Simulation summary

| crystal | symmetry | system | method | remark | result |
|---|---|---|---|---|---|
| bare (1̄11)-oriented monoclinic HfO₂ surface | - | one impact of a neutral 5 eV H atom, incident along the normal, on a line that passes 0.80 Å from O 1.2 Å below the top and 1.59 Å from Hf 1.2 Å below the top, slab at 0 K | r2SCAN molecular dynamics | not checked against measurements; one trajectory, not a mean | relaxed retained-H depth below the host's top atom, negative above it 2.8 angstrom; post-relaxation number of broken bonds between the remaining slab atoms 0.00 |
| rutile germanium oxide | P4₂/mnm, No. 136 | Tc dopant on a Ge site, net spin 2 μB at charge +1 and 3 μB at charge 0 | DD-r2SCAN | such values missed their lab check | Franck–Condon shift d_FC in charge state +1, from the geometry of charge state 0 0.89 eV; Huang–Rhys factor S for relaxation in charge state +1 from the geometry of charge state 0 12; effective phonon energy at charge +1, +1/0 configuration coordinate 66 meV; Franck–Condon shift d_FC in charge state 0, from the geometry of charge state +1 0.96 eV; Huang–Rhys factor S for relaxation in charge state 0 from the geometry of charge state +1 13; effective phonon energy at charge 0, +1/0 configuration coordinate 68 meV |
| β-Si₃N₄(0001) with NH₂ and NH coverages of 6.0 and 6.0 nm⁻² | - | band of the rock of NH2 bonded to Si (2 modes per cell) at the reacting site before the step N-H* + SiMe3Cl → N-SiMe2Cl* + CH4, 1.5 nm² cell | r2SCAN+rVV10 | not checked against measurements; less sure, as it couples to atoms that were held | per-cell infrared absorption intensity for light polarized normal to the surface 6.1 km/mol |
| bare MgO(100) surface | - | C atom (in a molecule with no bond to the surface; bonded to 3 H and C; one of 2 alike) of intact adsorbed Ru(EtCp)2, coverage 0.71 per nm² | r2SCAN ΔSCF on r2SCAN+rVV10 geometries | its lab check passed, but had no case like this | binding energy E_b of the carbon 1s level with respect to the vacuum level of the surface without adsorbates (calibrated to one measured line) 289.50 eV |
| the reaction CH3OH* → CH3O* + H* on Ru(10-15) precovered with 2.4 Me-amd per nm² | - | 1.69 nm² cell, Me-amd: N,N'-dimethylacetamidinate | optB88-vdW//rev-vdW-DF2 | the same calculation in rev-vdW-DF2 missed its lab check on clean surfaces' barriers | E_a from the adsorbed reactant 0.66 eV; activation energy of the reverse reaction from the separately adsorbed products 1.02 eV |
| monoclinic zirconium oxide | P2₁/c, No. 14 | vacancy-Ca pair (v_{O}–Ca_{Zr}), charge 0, on the O site with 3 Zr at 2.05 to 2.16 Å, atom: Ca with 6 O at 2.20 to 2.34 Å, part of the defect | HSE06 ΔSCF on r2SCAN geometries | such values missed their lab check, which had only other elements | Ca 2p XPS chemical shift vs. Ca on the Zr site (q = -2) 0.95 eV |
| (111) face of bare platinum | - | ordered monolayer of the phosphonic acid C6H6F9O3P (R-PO(OH)2 → RPO3H* + ½ H2, R = 1H,1H,2H,2H-perfluorohexyl), 3 molecules per nm², 1 per cell | rev-vdW-DF2 | not checked against measurements | average reaction energy per adsorbate (uncoated surface and gas as reference, negative = favourable) -1.21 eV; ΔE_rxn per unit area (vs uncoated surface + gas, negative if exothermic) -3.6 eV/nm²; work function Φ of the uncoated substrate 5.98 eV |
| CuAu-I ordered InGaAs2 | P-4m2 | Ir on Ga's site, an ordered alloy, in its lowest form at each charge | DD-r2SCAN | not checked against measurements | (2+/+) double donor level above the valence band 0.14 eV; pressure coefficient of ε(+2/+1) − E_V -18 meV/GPa; linear pressure coefficient of E_CBM − ε(+2/+1) 118 meV/GPa |
| α-cristobalite SiO2(101) with 4.9 single silanols per nm² | - | etch step (*CH2)Si(CH3)3 + H2O(g) → *CH3 + Si(CH3)3(OH)(g) (H2O breaking the last Si-C back bond), 1.63 nm² cell | RPBE//r2SCAN+rVV10 | r2SCAN+rVV10 missed its lab check on barriers | reaction barrier measured from the adsorbed initial state 2.22 eV; transition state energy E_TS referenced to the free reactants 1.97 eV; reverse barrier from the adsorbed products 3.02 eV |
| a-SiC:H with 42 at.% H (modeled as Si₄₀C₄₄H₆₀) | - | reaction Si-Si + HBr → Si-Br + H-Si of one molecule with one Si-Si bond, at one 2.39 Å bond picked as typical, with the attacked Si bonded to 1 H, 2 C and 1 Si, and the leaving Si to 2 C and 2 Si at angles of 95°, 115° and 130° to the bond | r2SCAN on r2SCAN+rVV10 geometries | the same calculation in r2SCAN+rVV10 missed its lab check on reaction energies; the glass is a bond-switching model | reaction energy ΔE referenced to the isolated molecule and the bare glass, negative if favorable 1.49 eV |
| the reactant complex of the gas-phase ligand exchange Ta(CH3)2I3 + Al(CH3)3 → Ta(CH3)3I2 + Al(CH3)2I | - | singlet | ωB97X-D3(BJ) | - | Ta-I bond length (bond that breaks during the reaction) 2.72 angstrom; Ta–I Mayer BO (bond cleaved in the reaction) 0.98; Al-C bond length (bond that breaks during the reaction) 1.97 angstrom; Al–C Mayer BO (bond cleaved in the reaction) 1.04; separation of the tantalum and carbon atoms between which the reaction forms a bond 4.42 angstrom; Mayer bond order (MBO) of the Ta–C bond created during the reaction 0.00 |
| a-InGaZnO (In:Ga:Zn = 4:1:1) | - | In atom (bonded to 5 O at 2.08 to 2.37 Å), defect-free, quenched sample 6 | LAK on r2SCAN geometries | such values missed their lab check, which had only other elements; a learned potential made the glass | indium-115 quadrupolar coupling C_Q -272 MHz |
| cadmium metal (Cd) | P6₃/mmc, No. 194 | (101̄0) face, 15.4 Å slab, cut between atomic planes 1.71 Å apart, reconstructed in a cell of 2.96 × 11.61 Å, for the Cd atom 0.95 Å below the outermost atom | r2SCAN meta-GGA | may depend on the slab's thickness | partial charge from Bader analysis 0.01 e; nearest-neighbor Cd-Cd distance 2.918 angstrom |
| hexagonal lanthanum(III) oxide | P3̄m1, No. 164 | vacancy-Hf pair (v_{La}–Hf_{La}), charge -2, on the O site with 4 La at 2.37 to 2.45 Å, atom: O with 1 Hf at 2.09 Å and 3 La at 2.48 to 2.72 Å, 2.1 Å from the defect | r2SCAN meta-GGA | - | ground-state q_Bader(O) -1.39 e; change in O Bader charge relative to the perfect crystal 0.05 e |
| the reaction CH3CHCH2* → CH3CHCH* + H* on Si/Ti-terminated C54-TiSi2(131) (axes a < b < c) | - | - | optB88-vdW//rev-vdW-DF2 | the same calculation in rev-vdW-DF2 missed its lab check | E_a from the adsorbed reactant 0.90 eV; transition-state energy relative to the gas-phase reactant -0.37 eV |
| aqueous hydrolysis of the Si–O bond in the Sn silicate model cluster Si(OH)₃-OSn(OH)₃ with the assistance of H₃PO₄ | - | 3 further explicit waters, etchant at 1 mol/L, associative path | ωB97M-V/C-PCM//B3LYP-D4 | this method missed its lab check; includes the metal's uptake of water; the metal may hold too few waters; forms with a further bridge, which can be much lower, were left out | free energy of the pre-reaction complex with respect to the isolated reactants at 25 °C -49.6 kJ/mol; Gibbs energy change from the separated reactants to the first intermediate (adduct) at 25 °C 5.3 kJ/mol |